First-principles data

DFT (PBEsol) run on TaWMo2 [Imm2], (010) surface, 9.0 Å film finished: surface formation energy = 3.19 J m-2
PET-OMat-S (machine-learned potential) run on NbRhCuIn [F4̄3m, No. 216], (110) slab, 6.7 Å thin film finished: surface formation energy = 1.53 J m-2
vdW-DF run on ordered In₀.₄Al₀.₆P₀.₄As₀.₆ [C2, No. 5], (100) slab, 13.6 Å thin film (remark: doubtful: it includes the strain energy of another functional's geometry) finished: surface formation energy = 0.89 J m-2
DFT-LDA run on half-Heusler MgPdSb [F4̄3m, No. 216], (110) slab, 15.5 Å thin film (remark: doubtful: it includes the strain energy of another functional's geometry) finished: surface formation energy = 1.06 J m-2